{"formula": "amorphous oxide with a metal composition of In:Ga:Zn = 2:1:1", "case": "In atom (bonded to 5 O; 3.30 Å from the defect) at an O vacancy holding two H (charge +2; as one H on metal and a hydroxyl; the missing O was bonded to 3 In and 1 Zn; nearest metals Zn at 1.8 Å, In at 2.1 Å, In at 2.4 Å, In at 2.4 Å and Ga at 3.8 Å)", "xc": "LAK on r²SCAN geometries", "remark": "such values missed their lab check, which had only other elements; a learned potential made the glass", "¹¹⁵In NQCC (C_Q) [MHz]": 191}
{"formula": "InGaZnO₄ (amorphous, quench rate = 3 K/ps)", "case": "In atom (bonded to 6 O; to 5 O without the defect; 2.53 Å from the defect) at interstitial H (charge -1; as a hydroxyl; nearest metals In at 2.3 Å, Ga at 2.5 Å, In at 2.5 Å, Ga at 2.8 Å and Zn at 3.0 Å)", "xc": "r²SCAN", "remark": "such values missed their lab check, which had only other elements; a learned potential made the glass; metals trap two of the electrons, and in HSE06 such forms are almost never as stable as charge +1", "¹¹⁵In NQCC (C_Q) [MHz]": 361, "EFG asymmetry parameter η": 0.04}
{"formula": "amorphous oxide with a metal composition of In:Ga:Zn = 10:1:1", "case": "In atom (with a share of the trapped electrons; neighbours O at 2.12, 2.16, 2.18, 2.25 and 2.48 Å; nearest metal In at 2.74 Å; 5.03 Å from the defect) at interstitial H (charge -1; as a hydroxyl; nearest metals In at 2.6 Å, Zn at 2.6 Å, In at 2.7 Å, In at 2.8 Å and Zn at 2.9 Å)", "xc": "HSE06 on r²SCAN geometries", "remark": "such values missed their lab check, which had only other elements; a learned potential made the glass; it may ionize in a larger cell; metals trap two of the electrons, and in HSE06 such forms are almost never as stable as charge +1", "¹¹⁵In NQCC (C_Q) [MHz]": -196, "EFG asymmetry parameter η": 0.76}
{"formula": "non-crystalline In-Zn oxide of metal composition In:Zn = 5:1", "case": "In atom (neighbours O at 2.08, 2.13, 2.15, 2.18 and 2.21 Å; H at 1.89 Å; nearest metal Zn at 3.13 Å; 1.89 Å from the defect) at an O vacancy holding one H (charge +1; as H on metal; the missing O was bonded to 4 In; nearest metals In at 2.2 Å, In at 2.3 Å, In at 2.5 Å, In at 2.7 Å and Zn at 2.9 Å)", "xc": "LAK on r²SCAN geometries", "remark": "such values missed their lab check, which had only other elements; a learned potential made the glass", "¹¹⁵In NQCC (C_Q) [MHz]": 143, "EFG asymmetry parameter η": 0.66}
{"formula": "amorphous oxide with a metal composition of In:Ga:Zn = 5:1:3", "case": "In atom (bonded to 5 O; to 6 O without the defect; 3.76 Å from the defect) at an O vacancy (charge +2; the missing O was bonded to 1 Ga and 2 Zn; nearest metals Zn at 2.4 Å, Ga at 2.5 Å, Zn at 2.7 Å, Zn at 3.0 Å and Zn at 3.4 Å)", "xc": "LAK on r²SCAN geometries", "remark": "such values missed their lab check, which had only other elements; a learned potential made the glass; includes a lasting rearrangement of the glass", "¹¹⁵In NQCC (C_Q) [MHz]": 312}
{"formula": "amorphous oxide with a metal composition of In:Ga:Zn = 2:1:2", "case": "In atom (bonded to 6 O; 2.64 Å from the defect) at interstitial H (charge -1; as a hydroxyl; nearest metals In at 2.6 Å, In at 2.6 Å, Zn at 2.7 Å, Zn at 2.8 Å and Zn at 3.0 Å)", "xc": "HSE06 on r²SCAN geometries", "remark": "such values missed their lab check, which had only other elements; a learned potential made the glass; it may ionize in a larger cell; metals trap two of the electrons, and in HSE06 such forms are almost never as stable as charge +1; includes a lasting rearrangement of the glass", "¹¹⁵In NQCC (C_Q) [MHz]": 112}
{"formula": "non-crystalline In-Zn oxide of metal composition In:Zn = 1:1", "case": "In atom (neighbours O at 2.02, 2.12, 2.13, 2.17 and 2.23 Å; nearest metal In at 3.22 Å; 2.8 Å from the defect) at interstitial H (charge +1; as a hydroxyl; nearest metals In at 2.6 Å, In at 2.6 Å, In at 2.7 Å, In at 2.8 Å and In at 2.8 Å)", "xc": "HSE06 on r²SCAN geometries", "remark": "such values missed their lab check, which had only other elements; a learned potential made the glass; includes a lasting rearrangement of the glass", "¹¹⁵In NQCC (C_Q) [MHz]": -210, "EFG asymmetry parameter η": 0.21}
{"formula": "non-crystalline In-Ga oxide of metal composition In:Ga = 3:1", "case": "In atom (bonded to 4 O and 1 H; to 6 O without the defect; 1.79 Å from the defect) at an O vacancy holding two H (charge +2; as one H on metal and a hydroxyl; the missing O was bonded to 1 In and 2 Ga; nearest metals In at 1.8 Å, Ga at 1.8 Å, Ga at 2.7 Å, Ga at 2.9 Å and Ga at 3.5 Å)", "xc": "HSE06 on r²SCAN geometries", "remark": "such values missed their lab check, which had only other elements; a learned potential made the glass", "¹¹⁵In NQCC (C_Q) [MHz]": 302}
{"formula": "In₂O₃ in the amorphous phase", "case": "In atom (bonded to 6 O; 2.83 Å from the defect) at interstitial H (charge +1; as a hydroxyl; nearest metals In at 2.7 Å, In at 2.7 Å, In at 2.8 Å, In at 3.1 Å and In at 3.3 Å)", "xc": "HSE06 on r²SCAN geometries", "remark": "such values missed their lab check, which had only other elements; a learned potential made the glass; includes a lasting rearrangement of the glass; the sign means little, as η is near 1", "¹¹⁵In NQCC (C_Q) [MHz]": 129}
{"formula": "amorphous oxide with a metal composition of In:Ga:Zn = 3:1:2", "case": "In atom (bonded to 5 O; 3.89 Å from the defect) at an O vacancy (charge 0; the missing O was bonded to 1 In, 2 Ga and 1 Zn; nearest metals In at 1.7 Å, Ga at 2.0 Å, Zn at 2.1 Å, Ga at 2.2 Å and In at 3.7 Å)", "xc": "r²SCAN", "remark": "such values missed their lab check, which had only other elements; a learned potential made the glass; it may ionize in a larger cell", "¹¹⁵In NQCC (C_Q) [MHz]": 93, "EFG asymmetry parameter η": 0.40}
{"formula": "amorphous oxide with a metal composition of In:Ga:Zn = 1:1:4", "case": "In atom (bonded to 5 O; 3.87 Å from the defect) at interstitial H (charge +1; as a hydroxyl; nearest metals Ga at 2.5 Å, Zn at 2.5 Å, Zn at 2.5 Å, Zn at 2.6 Å and Zn at 2.9 Å)", "xc": "HSE06 on r²SCAN geometries", "remark": "such values missed their lab check, which had only other elements; a learned potential made the glass", "¹¹⁵In NQCC (C_Q) [MHz]": 257}
{"formula": "non-crystalline In-Ga oxide of metal composition In:Ga = 1:2", "case": "In atom (bonded to 5 O; 3.86 Å from the defect) at an O vacancy (charge 0; the missing O was bonded to 4 In; nearest metals In at 1.9 Å, In at 2.1 Å, In at 2.2 Å, Ga at 3.3 Å and In at 3.6 Å)", "xc": "LAK on r²SCAN geometries", "remark": "such values missed their lab check, which had only other elements; a learned potential made the glass", "¹¹⁵In NQCC (C_Q) [MHz]": -159}
{"formula": "non-crystalline In-Zn oxide of metal composition In:Zn = 2:1", "case": "In atom (bonded to 6 O; 2.57 Å from the defect) at interstitial H (charge +1; as a hydroxyl; nearest metals Zn at 2.3 Å, In at 2.6 Å, In at 2.6 Å, Zn at 2.6 Å and In at 2.9 Å)", "xc": "r²SCAN", "remark": "such values missed their lab check, which had only other elements; a learned potential made the glass", "¹¹⁵In NQCC (C_Q) [MHz]": -292, "EFG asymmetry parameter η": 0.77}
{"formula": "amorphous oxide with a metal composition of In:Ga:Zn = 4:1:1", "case": "In atom (bonded to 6 O; to 5 O without the defect; 3.80 Å from the defect) at an O vacancy (charge +2; the missing O was bonded to 2 In, 1 Ga and 1 Zn; nearest metals Ga at 2.3 Å, In at 2.3 Å, In at 2.5 Å, Zn at 2.7 Å and In at 3.6 Å)", "xc": "LAK on r²SCAN geometries", "remark": "such values missed their lab check, which had only other elements; a learned potential made the glass; includes a lasting rearrangement of the glass; the sign means little, as η is near 1", "¹¹⁵In NQCC (C_Q) [MHz]": 136}
{"formula": "non-crystalline In-Ga oxide of metal composition In:Ga = 2:1", "case": "In atom (bonded to 6 O; 3.61 Å from the defect) at interstitial H (charge +1; as a hydroxyl; nearest metals In at 2.4 Å, In at 2.6 Å, In at 2.7 Å, In at 2.7 Å and Ga at 2.9 Å)", "xc": "r²SCAN", "remark": "such values missed their lab check, which had only other elements; a learned potential made the glass", "¹¹⁵In NQCC (C_Q) [MHz]": -164, "EFG asymmetry parameter η": 0.26}
{"formula": "non-crystalline In-Ga oxide of metal composition In:Ga = 1:1", "case": "In atom (bonded to 6 O; 3.35 Å from the defect) at interstitial H (charge -1; as H on metal; nearest metals In at 1.8 Å, Ga at 2.1 Å, In at 2.3 Å, Ga at 3.3 Å and In at 3.4 Å)", "xc": "LAK on r²SCAN geometries", "remark": "such values missed their lab check, which had only other elements; a learned potential made the glass; usually not the lowest form at this charge", "¹¹⁵In NQCC (C_Q) [MHz]": -270}
{"formula": "amorphous oxide with a metal composition of In:Ga:Zn = 3:2:1", "case": "In atom (bonded to 6 O at 2.11 to 2.39 Å), non-defective cell, melt-quench realization 2", "xc": "LAK on r²SCAN geometries", "remark": "such values missed their lab check, which had only other elements; a learned potential made the glass", "¹¹⁵In NQCC (C_Q) [MHz]": -157}
{"formula": "amorphous oxide with a metal composition of In:Ga:Zn = 4:2:3", "case": "In atom (bonded to 5 O; 3.91 Å from the defect) at an O vacancy (charge +2; the missing O was bonded to 2 In, 1 Ga and 1 Zn; nearest metals Zn at 2.0 Å, In at 2.3 Å, In at 2.4 Å, Ga at 2.5 Å and Ga at 2.7 Å)", "xc": "HSE06 on r²SCAN geometries", "remark": "such values missed their lab check, which had only other elements; a learned potential made the glass", "¹¹⁵In NQCC (C_Q) [MHz]": -206}
{"formula": "amorphous oxide with a metal composition of In:Ga:Zn = 1:1:2", "case": "In atom (bonded to 5 O; 3.82 Å from the defect) at interstitial H (charge +1; as a hydroxyl; nearest metals Ga at 2.3 Å, Zn at 2.4 Å, Ga at 2.7 Å, Zn at 2.9 Å and Ga at 3.6 Å)", "xc": "LAK on r²SCAN geometries", "remark": "such values missed their lab check, which had only other elements; a learned potential made the glass", "¹¹⁵In NQCC (C_Q) [MHz]": -308}
{"formula": "amorphous oxide with a metal composition of In:Ga:Zn = 3:1:1", "case": "In atom (bonded to 5 O at 2.09 to 2.22 Å), non-defective cell, melt-quench realization 1", "xc": "HSE06 on r²SCAN geometries", "remark": "such values missed their lab check, which had only other elements; a learned potential made the glass", "¹¹⁵In NQCC (C_Q) [MHz]": 135}
{"formula": "amorphous oxide with a metal composition of In:Ga:Zn = 5:1:6", "case": "In atom (bonded to 5 O; 3.47 Å from the defect) at interstitial H (charge -1; as a hydroxyl; nearest metals In at 2.2 Å, Zn at 2.4 Å, Zn at 2.5 Å, In at 2.5 Å and In at 2.9 Å)", "xc": "r²SCAN", "remark": "such values missed their lab check, which had only other elements; a learned potential made the glass; metals trap two of the electrons, and in HSE06 such forms are almost never as stable as charge +1; includes a lasting rearrangement of the glass", "¹¹⁵In NQCC (C_Q) [MHz]": 100, "EFG asymmetry parameter η": 0.46}
{"formula": "non-crystalline In-Zn oxide of metal composition In:Zn = 1:5", "case": "In atom (bonded to 5 O; to 6 O without the defect; 3.34 Å from the defect) at interstitial H (charge -1; as a hydroxyl; nearest metals Zn at 2.4 Å, Zn at 2.5 Å, Zn at 2.5 Å, Zn at 2.5 Å and Zn at 2.6 Å)", "xc": "r²SCAN", "remark": "such values missed their lab check, which had only other elements; a learned potential made the glass; it may ionize in a larger cell; metals trap two of the electrons, and in HSE06 such forms are almost never as stable as charge +1", "¹¹⁵In NQCC (C_Q) [MHz]": 118, "EFG asymmetry parameter η": 0.33}
{"formula": "amorphous oxide with a metal composition of In:Ga:Zn = 1:3:2", "case": "In atom (bonded to 5 O; 3.84 Å from the defect) at an O vacancy (charge +2; the missing O was bonded to 3 Ga; nearest metals Ga at 1.7 Å, Ga at 1.9 Å, Zn at 3.1 Å, Zn at 3.3 Å and Ga at 3.4 Å)", "xc": "HSE06 on r²SCAN geometries", "remark": "such values missed their lab check, which had only other elements; a learned potential made the glass; includes a lasting rearrangement of the glass", "¹¹⁵In NQCC (C_Q) [MHz]": -260}